| crystal | system | method | remark | pair potential V(r) at r = 1.5 Å [eV] | pair potential V(r) at r = 1.6 Å [eV] | pair potential V(r) at r = 1.8 Å [eV] | pair potential V(r) at r = 2 Å [eV] | pair potential V(r) at r = 2.2 Å [eV] | pair potential V(r) at r = 2.4 Å [eV] |
|---|---|---|---|---|---|---|---|---|---|
| neutral Mg atom interacting with a neutral Ta atom in vacuum | lowest electronic state found, relative to the separate atoms | scalar-relativistic PBE0 | not checked against measurements; lacks spin-orbit coupling, which matters here | 15.38 | 11.03 | 5.676 | 2.616 | 0.862 | -0.014 |